GaN(10-10), with one NH2 on each top Ga and one H on each top N, reaction N-H* + Hf(NMe2)4 → N-Hf(NMe2)3* + HNMe2 (first ligand exchange), 0.99 nm² cell; r2SCAN+rVV10 (remark: not checked against measurements); E_ads before reaction (negative = bound): -1.21 eV; E(separated products) − E(separated reactants): -0.82 eV; overall reaction energy at the best site found, separated reactants to separated products: -0.91 eV; ΔE_rxn from the separated reactants to the adsorbed products, prior to desorption: -1.11 eV; energy required to desorb the gaseous product: 0.28 eV
trigonal Te (P3₁21, No. 152), C in an interstitial position (Cᵢ); r2SCAN+rVV10 with HSE06 band edges (remark: a lower state may be missing; a charge may not be stable; this method missed its lab check); highest stable charge state: 2 e; lowest stable charge state: -2 e
bare Mo(110), reaction Mo(CO)6 → Mo(CO)6* (between the inhibitors) at a full inhibitor layer of pyridine (bound by pyridine → C5H4N* + ½ H2; 4.6 per nm²), less one molecule per cell,, 1.54 nm² cell; rev-vdW-DF2//r2SCAN+rVV10 (remark: not checked against measurements; other bonds change too); energy change of reaction from isolated reactants to adsorbed products: -1.59 eV
gaseous cyclo[C(CH2CH3)CH2CH2CH2CH2CH]; PBE0-D3(BJ); static dipole moment: 0.28 D; HOMO eigenvalue: -6.55 eV; calculated HOMO-LUMO gap: 6.38 eV; E_ZPE: 533.2 kJ mol⁻¹; Sm° (T = 298 K): 371 J/(mol K)
process SiH₂(NSi₂H₆)(g) + e⁻ → SiH₂(g) + NSi₂H₆⁺(g, rearranged) + 2e⁻; PBE0-D3(BJ)//ωB97X-D3(BJ) (remark: not checked against measurements); 0 K thermochemical threshold energy: 9.67 eV
dangling bond of O3≡Si• type near the SiO₂/Si₀.₇₅Ge₀.₂₅(110) interface (Si₀.₇₅Ge₀.₂₅ strained to Si), at a depth of 4.3 Å in amorphous SiO₂ from interface 2; TASK (remark: one site in one model; the same calculation in HSE06 missed its lab check); spacing of the (q/q−1) and (q+1/q) charge transition levels, U_eff = ε(q/q−1) − ε(q+1/q), at q = 0: 2.10 eV
cubic cobalt silicide CoSi₂ (Fm-3m, No. 225), unsupported (111) film with a thickness of 1.84 nm, made, slab of 18 atomic layers cleaved to leave Si 0.77 Å above the underlying Co plane on each face, upper face carrying an ordered array of 8.2 O adatoms per nm²; PBEsol on rescaled r2SCAN geometries (remark: not checked against measurements); energy of adsorption per oxygen atom from 1/2 O₂, negative when bound, neglecting zero-point vibrations: -2.54 eV
otherwise H-saturated Si(001)(2×1), reaction SnH3* → SnH* + H2(g) (elimination from an adsorbed fragment; the group's H leaves with one of its own H atoms) at the two atoms of one dimer (Si-SnH3 and Si-H), lateral cell area of 2.36 nm²; transition-state theory on rev-vdW-DF2//r2SCAN+rVV10 (remark: not checked against measurements; a higher saddle may lie on the way; a lower path may exist; the surface rearranged as it relaxed); log10[k(400 °C)/s⁻¹]: 4.5; log10[k(600 °C)/s⁻¹]: 6.4; log10[k(800 °C)/s⁻¹]: 7.6; log10[k(1000 °C)/s⁻¹]: 8.5
dissociative ionization of gas-phase CHFBrI by electron impact to give CHBrI⁺ + F + 2e⁻; ωB97M-V//ωB97X-D3(BJ); 0 K thermochemical threshold energy: 12.48 eV
hydrogenated amorphous silicon carbon nitride (SiCN:H) with 39 at.% H (model composition Si₃₆N₂₂C₂₈H₅₄), reaction Si-N + HCl → Si-Cl + H-N of one molecule with one Si-N bond, for one typical Si–N bond of length 1.77 Å, Si bound to 3 N and 1 C, departing N bound to 3 Si, Si–N–Si angles of 118° and 122° to this bond; rev-vdW-DF2 on r2SCAN+rVV10 geometries (remark: not checked against measurements; the glass is a bond-switching model; the molecule is no longer intact at the start); ΔE(free molecule + empty glass → pre-reaction complex): -0.49 eV
H₂ adsorbed on OH-terminated amorphous InGaZnO₄ (6.9 OH nm⁻²), coverage 0.86 × 10¹⁴ cm⁻², molecular state; HSE06-D3//r2SCAN+rVV10 (remark: not checked against measurements; one small patch, and a learned potential made the glass; the surface is metastable, as it has a lower form); adsorption energy E_ads (negative = exothermic): -0.15 eV
single W atom on freestanding pristine monolayer 1H-WS₂; RPBE on r2SCAN+rVV10 geometries (remark: not checked against measurements; a trap on the path costs more to leave; assumes that the spin changes freely); barrier to cross the sheet from its landing position: 2.31 eV
water-induced Si-C bond scission in the Si(OH)F₂-CH₂SiH₃ cluster model of SiC or SiCO in aqueous solution, associative reaction in pure water with 3 more waters included explicitly, alternative to the lowest route found; PBE0-D3(BJ)/SMD//B3LYP-D4 (remark: this method missed its lab check); Gibbs energy of activation at 25 °C taken as the largest increase from the reactants or any preceding minimum: 159.5 kJ mol⁻¹
HfO₂:(La,F) in the polar Pca2₁ phase, 6.25% cation-site La and 3.12% anion-site F, stress-free, Hf₃₀La₂O₆₂F₂ SQS supercell, one configuration; r2SCAN+rVV10; cell volume per cation: 33.97 Å3; average polar distortion amplitude per anion, measured from the fluorite positions: 0.276 Å
clean ruthenium (0001) versus OH-terminated amorphous TiO₂ (4.1 OH/nm²), initial uptake of tricarbonyl(1,3-cyclohexadiene)ruthenium with no inhibitor, at 10 Pa precursor; transition-state theory on rev-vdW-DF2//r2SCAN+rVV10 (no better than guessing on published processes) (remark: this method missed its lab check on sticking probabilities; first steps on ideal surfaces, not a film's selectivity; one patch of a glass that a learned potential made; the limits are for a further step that takes 1 s or no time; this approach missed its lab check on selectivity; uptake on Ru(0001) may be too high); lower limit of log_10[R_uptake(Ru(0001))/R_uptake(TiO₂)] at 150 °C: 7.6; lower limit of log_10[R_uptake(Ru(0001))/R_uptake(TiO₂)] at 250 °C: 7.3; lower limit of log_10[R_uptake(Ru(0001))/R_uptake(TiO₂)] at 350 °C: 7.1; orders of magnitude by which uptake on Ru(0001) is faster than on TiO₂ at 150 °C, upper limit: 11.5; orders of magnitude by which uptake on Ru(0001) is faster than on TiO₂ at 250 °C, upper limit: 13.0; orders of magnitude by which uptake on Ru(0001) is faster than on TiO₂ at 350 °C, upper limit: 13.0
cubic W (Im-3m, No. 229), unsupported (110) film with a thickness of 4.04 nm, made, 18 monolayers; r²SCAN; relaxed d_1,2 (top layer = 1): 2.160 Å; relaxed d_2,3 (top layer = 1): 2.252 Å; relaxed d_3,4 (top layer = 1): 2.241 Å
an isolated pair of neutral Be and Sr atoms, lowest electronic state found, classical scattering by the repulsive part of the potential, by centre-of-mass energy; scalar-relativistic r2SCAN (remark: not checked against measurements); σMT(E = 100 eV): 2.42 Å²; σMT(E = 300 eV): 1.22 Å²; σMT(E = 1000 eV): 0.516 Å²; σMT(E = 3000 eV): 0.199 Å²
gaseous GeMe(OH)2, name: dihydroxo(methyl)germanium; ωB97X-D3(BJ); minimum Hirshfeld spin population on an OH ligand: 0.09; maximum Hirshfeld spin population (α − β) of one coordinated OH group: 0.11
Ge-substituted HfO₂ (monoclinic, P21/c) with a Ge cation fraction of 18.8%, stress-free, Hf₂₆Ge₆O₆₄ SQS supercell, one configuration; HSE (remark: not checked against measurements; the monoclinic phase is strongly distorted); average high-frequency dielectric constant ε∞: 4.20
reaction Zn(C2H5)(hfac)* → Zn(hfac)* + C2H5* on Rh(111), hfac: hexafluoroacetylacetonate; RPBE//rev-vdW-DF2 (remark: the reactant is unbound in this method, so this means little); barrier height from the adsorbed reactant to the transition state: 0.13 eV
TiN(100) + 2.8 F/nm² (adsorbed on the bare surface), A = 0.71 nm² per surface cell; rev-vdW-DF2//r2SCAN+rVV10; work function Φ: 4.72 eV; work function change relative to the unmodified surface: 1.53 eV
gaseous AlH3(NCMe)⁻, doublet, anion of: (acetonitrile)trihydridoaluminium; ωB97X-D3(BJ); ZPE correction: 1.760 eV
NH₃(a) + F(a) → NH₂(a) + HF(a) step at the silicon-terminated (011) plane of PtSi (indexed with b < a < c); rev-vdW-DF2 (remark: the saddle is mainly another motion than the bond's breaking); d(N–H) at the transition state for the bond being cleaved: 1.64 Å; H-F bond length in the transition state (forming bond): 0.98 Å; magnitude of the imaginary vibrational wavenumber at the saddle point, slab kept rigid: 33 1/cm; net Bader charge of the adsorbate at the transition state: -0.78 e; zero-point energy correction to the forward activation energy: -0.09 eV
Cl atom elimination from GeHFCl₂ upon gas-phase electron capture to leave the GeHFCl⁻ anion; B2GP-PLYP-D3(BJ)//ωB97X-D3(BJ) (remark: not checked against measurements); 0 K thermochemical threshold energy: 1.22 eV